{"compound": "otherwise H-covered 4H-SiC(000-1) with bilayer steps", "system": "band of the umbrella of SiH3 bonded to Si (one mode per cell) at the reacting site after the step SiH4(g) → SiH3* + H* (at an atom of a step's edge and the lower terrace's nearest (bare Si and bare C); with very narrow terraces), 2.6 nm² cell", "method": "rev-vdW-DF2", "remark": "not checked against measurements; the product may have lower forms", "surface-normal component of the infrared intensity per cell [km/mol]": 47}
{"compound": "aqueous SiH3-F + H2O reaction (Si–F cleavage assisted by HF)", "system": "3 further explicit waters, etchant at 1 mol/L, associative path", "method": "PBE0-D3(BJ)/SMD//B3LYP-D4", "remark": "this method missed its lab check; no saddle was found, so a constrained structure stands in for it", "G_rel of the 1st TS (forming Si–O bond, 25 °C, zero at separated reactants) [kJ/mol]": 27.3}
{"compound": "bare (0001) face of ruthenium", "system": "tricarbonyl(1,3-cyclohexadiene)ruthenium adsorbed on a full inhibitor layer of 3-hexyne (bound by hexyne → C6H9* + ½ H2; 3.2 per nm²), less one molecule per cell,, 1.57 nm² cell, gas at 10 Pa", "method": "transition-state theory on r2SCAN+rVV10", "remark": "not checked against measurements; it binds more strongly between the inhibitors; with estimated vibrations", "log₁₀ of the equilibrium fractional surface coverage of the undissociated molecule at 250 °C, reactions excluded": -9.3}
{"compound": "free-standing (110) film of 10 cation layers cut from zinc blende (F-43m) AlN", "system": "indexed on a 4.4 × 4.4 × 4.4 Å cell, 2×2 cell, with 3 HF taken up on each face per 54 Å² cell", "method": "one-shot HSE06 on r2SCAN+rVV10 orbitals and geometries", "remark": "this method missed its lab check; sensitive to the arrangement of H; the k-mesh can miss a band edge", "ionization energy from the bulk VBM averaged over both surfaces [eV]": 8.56}
{"compound": "Cu2O(100) with 5.6 bridging OH/nm² (model of native copper oxide)", "system": "reaction MoCl5 → MoCl4* + Cl*, 1.43 nm² cell, gas at 10 Pa", "method": "transition-state theory on optB88-vdW//r2SCAN+rVV10", "remark": "r2SCAN+rVV10 missed its lab check on sticking probabilities; a lower path may exist; a spin crossing wasn't calculated; an electron probably moves on adsorption; includes a rearrangement of the surface; the product can fall back, so it assumes a further step that takes 1 s; the product is barely a minimum; with estimated vibrations", "log10 of the net turnover frequency in s⁻¹ at 150 °C, neglecting competing reactions": -5.0, "log10 of the net turnover frequency in s⁻¹ at 250 °C, neglecting competing reactions": -4.0, "log10 of the net turnover frequency in s⁻¹ at 350 °C, neglecting competing reactions": -3.4, "log10 of the net turnover frequency in s⁻¹ at 450 °C, neglecting competing reactions": -3.0}
{"compound": "the gas-phase dissociation ZrCpMe2 → ZrMe2 + Cp", "method": "ωB97M-V//ωB97X-D3(BJ)", "remark": "not checked against measurements; a ground state's spin is unsure", "BDE(0 K) [eV]": 4.63}
{"compound": "polar Pca2₁ phase of Hf0.5Zr0.5O2 with 12.5 cat.% In and 12.5 cat.% Ta", "system": "stress-free, one quasi-random Hf12Zr12In4Ta4O64 cell, uniform polarization reversal through the tetragonal structure", "method": "LDA", "remark": "not checked against measurements", "polarisation switching barrier [meV per formula unit]": 58.4, "energy difference between the reversed and initial states at fixed dopant positions [meV per formula unit]": -0.7, "½ΔP on switching, c-axis component [μC/cm²]": 55.9}
{"compound": "polar orthorhombic (Pca21) HfO2 with Si on 6.25% of the cation sites", "system": "(001) film at -3% biaxial strain, one quasi-random Hf30Si2O64 cell", "method": "LDA", "remark": "not checked against measurements", "calculated E_gap (counting any defect levels) [eV]": 4.10}
{"compound": "Si(111) covered by 1 ML H (one per top Si atom)", "system": "removal of one surface atom as SiH(g), 1.15 nm² cell", "method": "HSE06//r2SCAN+rVV10", "remark": "not checked against measurements; an upper bound", "E_rem, lowest value among the sites found, any ligands sourced from the surface [eV]": 6.96}
{"compound": "the reaction SiH2OC(CH3)(CHC(CH3)(O))* → SiHOC(CH3)(CHC(CH3)(O))* + H* on Cu(111)", "method": "rev-vdW-DF2", "remark": "this method missed its lab check", "transition-state energy relative to the adsorbed reactant [eV]": 0.31}
{"compound": "tellurium-doped silicon (Fd-3m) with a substitutional dopant concentration of 7.7×10²⁰ cm⁻³ (1.56 at.%)", "system": "periodic array of neutral dopants, at the undoped r2SCAN lattice, no spin-orbit coupling", "method": "HSE06 on r2SCAN geometries", "remark": "this method missed its lab check", "optical effective mass of the undoped host in the rigid-band approximation at the same electron concentration [m_0]": 0.359, "unscreened plasma energy of the undoped host in the rigid-band approximation at the same electron concentration [eV]": 2.44}
{"compound": "sapphire (alumina)", "system": "point defect Hf_Al, net spin 1 μB at charge 0 and 0 μB at charge -1", "method": "HISS", "remark": "this method missed its lab check", "(0/−) level relative to the valence band maximum [eV]": 8.25, "(0/−) level's depth below the conduction band minimum [eV]": 1.19}
{"compound": "MgCp2 adsorbed on bare cubic TaN(100), distorted", "system": "coverage 0.65 per nm², intact", "method": "rev-vdW-DF2", "remark": "partly dissociated, with a bond stretched by over 18%; the thin slab distorts; the surface is metastable, as it has a lower form", "shortest Mg_ads–N_surf bond distance [Å]": 2.08}
{"compound": "the gas-phase dissociative ionization e⁻ + Sn(dmamp) → Sn + dmamp⁺ (rearranged) + 2 e⁻", "system": "dmamp: 1-dimethylamino-2-methyl-2-propoxo", "method": "PBE0-D3(BJ)//ωB97X-D3(BJ)", "remark": "not checked against measurements; an atom's spin-orbit lowering may be too small", "reaction threshold energy from thermochemistry at 0 K [eV]": 8.43}
{"compound": "bare Ge(100), with buckled dimers (p(2×2))", "system": "Cl atom (bonded to Hf, and to Ge of the surface) of intact adsorbed HfCl4, coverage 0.78 per nm²", "method": "r2SCAN ΔSCF on r2SCAN+rVV10 geometries", "remark": "not checked against measurements", "Cl 2p3/2 binding energy shift relative to Cl bonded to Hf in gas-phase HfCl4 [eV]": -2.04, "Cl 2p3/2 initial-state shift vs. Hf-bound Cl in HfCl4(g) [eV]": 0.19, "Cl 2p3/2 BE shift due to final-state effects, referenced to Cl bound to Hf in HfCl4 vapor [eV]": -2.23}
{"compound": "e + MoOF2 → F + MoOF+ + 2e (dissociative ionization, gas phase)", "method": "ωB97M-V//ωB97X-D3(BJ)", "remark": "not checked against measurements", "reaction threshold energy from thermochemistry at 0 K [eV]": 13.97}
{"compound": "an isolated pair of neutral Ba and Bi atoms", "system": "lowest electronic state found, the interaction energy over the bare nuclei's repulsion", "method": "scalar-relativistic r2SCAN", "remark": "not checked against measurements; lacks spin-orbit coupling, which matters here", "screening function at an interatomic distance of 1.2 Å": 0.00323, "screening function at an interatomic distance of 1.3 Å": 0.00242, "screening function at an interatomic distance of 1.4 Å": 0.00183, "screening function at an interatomic distance of 1.5 Å": 0.00138, "screening function at an interatomic distance of 1.6 Å": 0.00104, "screening function at an interatomic distance of 1.8 Å": 0.000568}
{"compound": "polar orthorhombic (Pca21) ZrO2 with Sc on 6.25% of the cation sites and compensating vacancies on 1.56% of the O sites", "system": "clamped to the polar phase's (001) plane at +2% biaxial strain, in its own lowest orientation, one quasi-random Zr30Sc2O63 cell", "method": "r2SCAN+rVV10", "remark": "not checked against measurements", "shortest edge length of the pseudo-cubic unit cell [Å]": 5.002, "bpc (apc ≤ bpc ≤ cpc) [Å]": 5.161, "length of the longest pseudocubic cell edge [Å]": 5.365}
{"compound": "a-In–Ga–Zn–O with cation ratio In:Ga:Zn = 1:3:6", "system": "In atom (bonded to 5 O; 3.63 Å from the defect) at interstitial H (charge +1; as a hydroxyl; nearest metals Ga at 2.4 Å, Zn at 2.6 Å, Zn at 2.7 Å, Zn at 2.8 Å and Ga at 3.2 Å)", "method": "HSE06 on r2SCAN geometries", "remark": "such values missed their lab check, which had only other elements; a learned potential made the glass", "QCC C_Q for In-115 [MHz]": 239}
{"compound": "non-crystalline In-Zn oxide of metal composition In:Zn = 1:5", "system": "Zn atom (neighbours O at 1.92, 2.05 and 2.05 Å; H at 1.66 Å; nearest metal Zn at 2.72 Å; 1.66 Å from the defect) at an O vacancy holding one H (charge -1; as H on metal; the missing O was bonded to 1 In and 3 Zn; nearest metals Zn at 1.8 Å, Zn at 2.2 Å, In at 2.3 Å, Zn at 2.5 Å and Zn at 3.1 Å)", "method": "r²SCAN", "remark": "such values missed their lab check; a learned potential made the glass; it may ionize in a larger cell; metals trap two of the electrons, and in HSE06 such forms are almost never as stable as charge +1", "⁶⁷Zn NQCC (C_Q) [MHz]": -12.3, "electric field gradient asymmetry parameter": 0.72}
{"compound": "gaseous RuOF3⁻", "system": "singlet, anion of: trifluorooxoruthenium", "method": "PBE0-D3(BJ)//ωB97X-D3(BJ)", "remark": "a ground state's spin is unsure", "S–T gap E_triplet − E_singlet (without ZPVE) [eV]": 0.08, "electronic spin-state splitting (quintet minus singlet) [eV]": 0.15}
{"compound": "amorphous Ga2O3", "system": "O atom (bonded to 3 Ga; 3.63 Å from the defect) at interstitial H (charge -1; as a hydroxyl; nearest metals Ga at 2.2 Å, Ga at 2.7 Å, Ga at 3.0 Å, Ga at 3.2 Å and Ga at 3.3 Å)", "method": "HSE06 on r2SCAN geometries", "remark": "such values missed their lab check; a learned potential made the glass; metals trap two of the electrons, and in HSE06 such forms are almost never as stable as charge +1; includes a lasting rearrangement of the glass", "¹⁷O quadrupole coupling C_Q (eQV_zz/h) [MHz]": 3.33}
{"compound": "a-In–Ga–Zn–O with cation ratio In:Ga:Zn = 1:3:2", "system": "Zn atom (bonded to 4 O; 3.96 Å from the defect) at an O vacancy (charge 0; the missing O was bonded to 1 In, 1 Ga and 2 Zn; nearest metals Ga at 1.4 Å, Zn at 1.4 Å, In at 2.5 Å, Zn at 2.7 Å and Zn at 3.4 Å)", "method": "LAK on r2SCAN geometries", "remark": "such values missed their lab check; a learned potential made the glass", "⁶⁷Zn NQCC (C_Q) [MHz]": 21.6}
{"compound": "180° domain wall of (100) orientation in HfO2 in its polar orthorhombic Pca2_1 structure", "system": "with the tetragonal pattern kept and the polar layers shifted by half a cell, strained across the polar axis by -1.5% along a and 0% along b", "method": "r2SCAN+rVV10", "Hf mean bond length (domain interior) [Å]": 2.136, "mean bond length of Hf at the wall [Å]": 2.144, "average Hf bond length in the activated state for wall propagation [Å]": 2.148}